First-principles data

DFT-r2SCAN run on Sc6WO12 (R-3), at 4.5 GPa finished: volumetric change = -2.348 %
DFT-PBEsol run on Ni2AgS4 (P2/m, no. 10), (001) in-plane biaxial strain of -0.8% finished: density of states within about 0.4 eV of the Fermi energy = 0.419 states/eV per atom, E_strain = 0.952 meV per atom, average in-plane stress (tensile positive) = -0.882 GPa
r2SCAN+D3(BJ) run on In3GaTe4 (P3m1, no. 156) finished: formation enthalpy = -0.43 eV atom⁻¹
DFT-PBEsol run on MnCoGe (P-62m, no. 189) finished: bulk modulus K = 172 GPa
DFT-r2SCAN run on K2ZrTiO6 (Cm, no. 8), uniaxial [100] strain of -0.8% finished: calculated band gap = 2.62 eV
DFT-r2SCAN run on Hf2CoSi2 (C2/m, no. 12), (001) in-plane biaxial strain of +1.5% finished: maximum first-shell bond length around hafnium = 3.429 Å, out-of-plane strain normal to (001) = -0.884 %
HSE06+BSE run on GaAlN2 (P-3m1, no. 164) finished: BSE refractive index at 589 nm = 2.351
DFT-r2SCAN run on Sc6CuGa2 (P-62m, no. 189) finished: volume = 20.8 Å³/atom
DFT-r2SCAN run on Sc5Hf3O8 (R-3m, no. 166) finished: density ρ = 8.121 g/cm3, ⟨d_NN⟩ = 2.202 Å, unit cell dimension a = 6.171 Å, cell parameter along the c axis = 16.52 Å, ⟨d⟩ from the O site to its 6 NNs = 2.255 Å
RPA@r2SCAN run on Pd3Al (Fm-3m, no. 225) finished: formation enthalpy = -0.61 eV atom⁻¹
B3PW91 run on LiBa4Bi3O12 (Im-3m, no. 229) finished: calculated band gap = 2.37 eV
DFT-r2SCAN run on AlB2-type hafnium diboride (P6/mmm, no. 191), uniaxial [0001] strain of +3% finished: mean transverse strain ε_trans = -0.490 %